We ran r2SCAN on an isolated S solute atom in purple gold (AuAl2) (remark: it replaces Au) and found that its strongest binding with a neighbouring vacancy is 0.83 eV. We ran r2SCAN on BaAgAuGa2 (space group Imm2) and found that its field gradient's asymmetry (Ag) is 0.27. We ran r2SCAN on tetragonal Pt2FeMg (space group P4/mmm) and found that its field gradient Vzz (Pt) is 11.1 ×10²¹ V/m² and its field gradient's asymmetry (Pt) is 0.00. We ran r2SCAN on the 197Au Mössbauer parameters of monoclinic In3AuY3 (space group C2/m) and found that its quadrupole splitting (Au) is 1.67 mm/s, its field gradient Vzz (Au) is 15.5 ×10²¹ V/m² and its field gradient's asymmetry (Au) is 0.35. We ran r2SCAN on Ba2Ir2Ga (space group C2/c) and found that its quadrupole coupling size (Ir) is 459 MHz and its highest NQR line (Ir) is 241 MHz. When monoclinic CaN (space group C2/m) (temp. 300 K) is calculated with r2SCAN, the four phonon percent of heat carrying phonons scattering is 4. We ran r2SCAN+rVV10 on monoclinic TaBa2O4 (space group C2/m) and found that its calculated band gap with spin-orbit coupling is 0.00 eV. We ran r2SCAN+U on monoclinic Mn3CoMgO8 (space group Cm) and found that its shear modulus is 61.3 GPa, its Young's modulus is 160 GPa, its Poisson ratio is 0.30, its density is 4.44 g/cm³, its hydrostatic bulk modulus is 135 GPa and its universal anisotropy index is 0.81. We ran r2SCAN with HSE06 band edges on RhTe2 on 3C-SiC(001) (remark: this method failed its lab check) and found that its electron barrier is 0.20 eV and its hole barrier is 2.02 eV. We ran r2SCAN on monoclinic Al2GaN3 (space group Cc) and found that its largest Pockels coefficient is 0.47 pm/V, its largest n3r is 4.75 pm/V and its largest n3r over the permittivity along the field is 0.55 pm/V. When rhombohedral GaCuIrBa (space group R3m) is calculated with r2SCAN, the quadrupole coupling size (Ir) is 565 MHz and the highest NQR line (Ir) is 282 MHz. We ran r2SCAN + SOC on tetragonal MnMo3V4 (space group P4/mmm) and found that its orbital moments (spins along c, Mn) is 0.011 μB and its orbital moments (spins along a, Mn) is 0.011 μB.